Simulation summary

Compound & Symmetry & System & Method & Remark & Result \\
\hline
4H-SiC & - & B replacing C (B_C), 1×10²⁰ cm⁻³ defects of charge -1 on quasi-cubic C sites of the 4H lattice, ignoring scattering by free carriers & HSE06 (partly with r2SCAN force constants) + T-matrix and Boltzmann transport & the same calculation in r2SCAN missed its lab check on dopants that give free carriers; the defect's scattering is probably a little low; the change in the bonds probably reaches beyond the atoms calculated & mode-averaged phonon-defect scattering rate at ν = 2 THz 0.012 ns⁻¹; mode-averaged phonon-defect scattering rate at ν = 3 THz 0.059 ns⁻¹; mode-averaged phonon-defect scattering rate at ν = 4 THz 0.19 ns⁻¹; mode-averaged phonon-defect scattering rate at ν = 6 THz 1.1 ns⁻¹; mode-averaged phonon-defect scattering rate at ν = 8 THz 7.8 ns⁻¹; mode-averaged phonon-defect scattering rate at ν = 12 THz 18 ns⁻¹ \\
sapphire (Al2O3) & - & La replacing Al (La_Al), 1×10²⁰ cm⁻³ neutral defects, La displaced from the lattice site after relaxation & r2SCAN + T-matrix and Boltzmann transport & this method missed its lab check & mode-averaged phonon-defect scattering rate at ν = 2 THz 2.7 ns⁻¹; mode-averaged phonon-defect scattering rate at ν = 3 THz 44 ns⁻¹; mode-averaged phonon-defect scattering rate at ν = 4 THz 340 ns⁻¹; mode-averaged phonon-defect scattering rate at ν = 6 THz 130 ns⁻¹; mode-averaged phonon-defect scattering rate at ν = 8 THz 150 ns⁻¹; mode-averaged phonon-defect scattering rate at ν = 12 THz 230 ns⁻¹ \\
bixbyite In2O3 & - & In vacancy, In(C2) site, q = -3, without phonon-carrier scattering, n_def = 1e20 cm⁻³ & HSE06 (partly with r2SCAN force constants) + T-matrix and Boltzmann transport & the same calculation in r2SCAN missed its lab check on dopants that give free carriers; the defect's scattering is probably a little low; the change in the bonds probably reaches beyond the atoms calculated; a lower structure may have been missed; this charge state may not be the stable one & mode-averaged phonon-defect scattering rate at ν = 0.5 THz 0.14 ns⁻¹; mode-averaged phonon-defect scattering rate at ν = 1 THz 2.1 ns⁻¹; mode-averaged phonon-defect scattering rate at ν = 1.5 THz 10 ns⁻¹; mode-averaged phonon-defect scattering rate at ν = 2 THz 33 ns⁻¹; mode-averaged phonon-defect scattering rate at ν = 3 THz 94 ns⁻¹; mode-averaged phonon-defect scattering rate at ν = 4 THz 110 ns⁻¹ \\
wurtzite AlN & - & As interstitial (As_i), -1 charge state, 1 × 10²⁰ defects per cm³, excluding phonon scattering by free carriers & r2SCAN + T-matrix and Boltzmann transport & this method missed its lab check on dopants that give free carriers; the defect's scattering is probably a little low; rough, as an atom is too loosely held to be harmonic & mode-averaged phonon-defect scattering rate at ν = 2 THz 340 ns⁻¹; mode-averaged phonon-defect scattering rate at ν = 3 THz 130 ns⁻¹; mode-averaged phonon-defect scattering rate at ν = 4 THz 250 ns⁻¹; mode-averaged phonon-defect scattering rate at ν = 6 THz 200 ns⁻¹; mode-averaged phonon-defect scattering rate at ν = 8 THz 190 ns⁻¹; mode-averaged phonon-defect scattering rate at ν = 12 THz 210 ns⁻¹ \\
zinc-blende GeSi & - & Sn replacing Ge (Sn_Ge), ordered model, charge q = 0, n_def = 1×10²⁰ cm⁻³ & r2SCAN + T-matrix and Boltzmann transport & this method missed its lab check; the real, disordered material conducts heat much less well & mode-averaged phonon-defect scattering rate at ν = 0.5 THz 0.0048 ns⁻¹; mode-averaged phonon-defect scattering rate at ν = 1 THz 0.095 ns⁻¹; mode-averaged phonon-defect scattering rate at ν = 1.5 THz 0.76 ns⁻¹; mode-averaged phonon-defect scattering rate at ν = 2 THz 6.7 ns⁻¹; mode-averaged phonon-defect scattering rate at ν = 3 THz 57 ns⁻¹; mode-averaged phonon-defect scattering rate at ν = 4 THz 30 ns⁻¹ \\
zincite (ZnO) & - & Ta replacing Zn (Ta_Zn), +3 charge state, 1 × 10²⁰ defects per cm³, excluding phonon scattering by free carriers & r2SCAN + T-matrix and Boltzmann transport & this method missed its lab check on dopants that give free carriers; the defect's scattering is probably a little low; the longest shear waves are probably too slow & mode-averaged phonon-defect scattering rate at ν = 0.5 THz 2.0 ns⁻¹; mode-averaged phonon-defect scattering rate at ν = 1 THz 61 ns⁻¹ \\
MgO & Fm-3m & Se on O's site, neutral, 1e20 defects/cm³ & PBEsol (partly with r2SCAN force constants) + T-matrix and Boltzmann transport & the same calculation in r2SCAN missed its lab check & mode-averaged phonon-defect scattering rate at ν = 2 THz 0.86 ns⁻¹; mode-averaged phonon-defect scattering rate at ν = 3 THz 5.2 ns⁻¹; mode-averaged phonon-defect scattering rate at ν = 4 THz 32 ns⁻¹; mode-averaged phonon-defect scattering rate at ν = 6 THz 170 ns⁻¹; mode-averaged phonon-defect scattering rate at ν = 8 THz 170 ns⁻¹; mode-averaged phonon-defect scattering rate at ν = 12 THz 240 ns⁻¹ \\
ZnInGaO4 (zinc indium gallium oxide) & R3m & O vacancy, ordered cell, site: O (nearest neighbors 1 Ga, 3 Zn), charge state: +2, defect conc.: 1e20 cm^-3, carrier scattering excluded & r2SCAN + T-matrix and Boltzmann transport & this method missed its lab check on dopants that give free carriers; the defect's scattering is probably a little low; the real, disordered material conducts heat much less well; a lower structure may have been missed; this charge state may not be the stable one & mode-averaged phonon-defect scattering rate at ν = 0.5 THz 0.071 ns⁻¹; mode-averaged phonon-defect scattering rate at ν = 1 THz 1.1 ns⁻¹; mode-averaged phonon-defect scattering rate at ν = 1.5 THz 6.0 ns⁻¹; mode-averaged phonon-defect scattering rate at ν = 2 THz 42 ns⁻¹; mode-averaged phonon-defect scattering rate at ν = 3 THz 97 ns⁻¹; mode-averaged phonon-defect scattering rate at ν = 4 THz 69 ns⁻¹ \\
cubic BAs & - & Ta interstitial (Ta_i), +1 charge state, 1 × 10²⁰ defects per cm³, excluding phonon scattering by free carriers & PBEsol (partly with r2SCAN force constants) + T-matrix and Boltzmann transport & the same calculation in r2SCAN missed its lab check on dopants that give free carriers; from a small supercell, whose images affect the defect strongly & mode-averaged phonon-defect scattering rate at ν = 1.5 THz 7.2 ns⁻¹; mode-averaged phonon-defect scattering rate at ν = 2 THz 37 ns⁻¹; mode-averaged phonon-defect scattering rate at ν = 3 THz 280 ns⁻¹; mode-averaged phonon-defect scattering rate at ν = 4 THz 180 ns⁻¹; mode-averaged phonon-defect scattering rate at ν = 6 THz 140 ns⁻¹; mode-averaged phonon-defect scattering rate at ν = 8 THz 100 ns⁻¹ \\
wurtzite GaN & - & Cu replacing Ga (Cu_Ga), net charge -1, 1 unpaired e⁻, 1E20 defects/cc, free-carrier scattering omitted & HSE06 (partly with r2SCAN force constants) + T-matrix and Boltzmann transport & the same calculation in r2SCAN missed its lab check on dopants that give free carriers; the defect's scattering is probably a little low; leaves out scattering by the defect's spin or reorientation & mode-averaged phonon-defect scattering rate at ν = 1 THz 1.8 ns⁻¹; mode-averaged phonon-defect scattering rate at ν = 1.5 THz 12 ns⁻¹; mode-averaged phonon-defect scattering rate at ν = 2 THz 59 ns⁻¹; mode-averaged phonon-defect scattering rate at ν = 3 THz 140 ns⁻¹; mode-averaged phonon-defect scattering rate at ν = 4 THz 99 ns⁻¹; mode-averaged phonon-defect scattering rate at ν = 6 THz 43 ns⁻¹ \\
beta-Ga2O3 & C2/m & As on O's site, threefold (two tetrahedral Ga neighbors) O site, charge -1, As relaxed off the site, no free-carrier scattering, 1e20 defects/cm³ & r2SCAN + T-matrix and Boltzmann transport & this method missed its lab check on dopants that give free carriers; the defect's scattering is probably a little low; the longest shear waves are probably too slow & mode-averaged phonon-defect scattering rate at ν = 1 THz 1.5 ns⁻¹ \\
C & Fd-3m & Si on C's site, neutral, 1e20 defects/cm³ & r2SCAN + T-matrix and Boltzmann transport & this method missed its lab check & mode-averaged phonon-defect scattering rate at ν = 4 THz 0.15 ns⁻¹; mode-averaged phonon-defect scattering rate at ν = 6 THz 0.83 ns⁻¹; mode-averaged phonon-defect scattering rate at ν = 8 THz 3.3 ns⁻¹; mode-averaged phonon-defect scattering rate at ν = 12 THz 71 ns⁻¹; mode-averaged phonon-defect scattering rate at ν = 16 THz 160 ns⁻¹; mode-averaged phonon-defect scattering rate at ν = 24 THz 87 ns⁻¹ \\
Si-I & - & substitutional Al (Al_Si), -1 charge state, 1 × 10²⁰ defects per cm³, excluding phonon scattering by free carriers & PBEsol (partly with r2SCAN force constants) + T-matrix and Boltzmann transport & the same calculation in r2SCAN missed its lab check on dopants that give free carriers & mode-averaged phonon-defect scattering rate at ν = 1 THz 0.030 ns⁻¹; mode-averaged phonon-defect scattering rate at ν = 1.5 THz 0.16 ns⁻¹; mode-averaged phonon-defect scattering rate at ν = 2 THz 0.60 ns⁻¹; mode-averaged phonon-defect scattering rate at ν = 3 THz 22 ns⁻¹; mode-averaged phonon-defect scattering rate at ν = 4 THz 77 ns⁻¹; mode-averaged phonon-defect scattering rate at ν = 6 THz 43 ns⁻¹ \\
monoclinic HfO2 & P21/c & O vacancy, threefold O site, neutral, 1e20 defects/cm³ & PBEsol (partly with r2SCAN force constants) + T-matrix and Boltzmann transport & the same calculation in r2SCAN missed its lab check; the host's anharmonic force constants fit less well than usual; a lower structure may have been missed; this charge state may not be the stable one & mode-averaged phonon-defect scattering rate at ν = 1.5 THz 2.1 ns⁻¹; mode-averaged phonon-defect scattering rate at ν = 2 THz 10 ns⁻¹; mode-averaged phonon-defect scattering rate at ν = 3 THz 36 ns⁻¹; mode-averaged phonon-defect scattering rate at ν = 4 THz 31 ns⁻¹; mode-averaged phonon-defect scattering rate at ν = 6 THz 41 ns⁻¹; mode-averaged phonon-defect scattering rate at ν = 8 THz 61 ns⁻¹ \\
ZB GaAs & - & Mn replacing Ga (Mn_Ga), 1 × 10^20 defects per cm^3, each with charge -1 and 5 unpaired electrons, no phonon scattering by free carriers & HSE06 (partly with r2SCAN force constants) + T-matrix and Boltzmann transport & the same calculation in r2SCAN missed its lab check on dopants that give free carriers; the defect's scattering is probably a little low; leaves out scattering by the defect's spin or reorientation & mode-averaged phonon-defect scattering rate at ν = 0.5 THz 0.025 ns⁻¹; mode-averaged phonon-defect scattering rate at ν = 1 THz 0.50 ns⁻¹; mode-averaged phonon-defect scattering rate at ν = 1.5 THz 5.1 ns⁻¹; mode-averaged phonon-defect scattering rate at ν = 2 THz 46 ns⁻¹; mode-averaged phonon-defect scattering rate at ν = 3 THz 28 ns⁻¹; mode-averaged phonon-defect scattering rate at ν = 4 THz 2.3 ns⁻¹ \\
wurtzite BeO & P63mc & In on Be's site, charge -1, no free-carrier scattering, 1e20 defects/cm³ & HSE06 (partly with r2SCAN force constants) + T-matrix and Boltzmann transport & the same calculation in r2SCAN missed its lab check on dopants that give free carriers; the defect's scattering is probably a little low; from a small supercell, whose images affect the defect strongly & mode-averaged phonon-defect scattering rate at ν = 3 THz 310 ns⁻¹; mode-averaged phonon-defect scattering rate at ν = 4 THz 390 ns⁻¹; mode-averaged phonon-defect scattering rate at ν = 6 THz 84 ns⁻¹; mode-averaged phonon-defect scattering rate at ν = 8 THz 150 ns⁻¹; mode-averaged phonon-defect scattering rate at ν = 12 THz 200 ns⁻¹; mode-averaged phonon-defect scattering rate at ν = 16 THz 240 ns⁻¹ \\